compound; functional; computed band gap [eV]; expt.
tetragonal ZrO2; QSGW; 6.76; band gap = 5.8 eV (tetragonal)